Computed values

| compound | method | unit-cell edge length a [angstrom] | b-axis lattice constant [angstrom] | c-axis length [angstrom] | β [degrees] |
|---|---|---|---|---|---|
| monoclinic double perovskite Sr₂YNbO₆ | RPBE | 5.890 | 5.978 | 10.218 | 124.97 |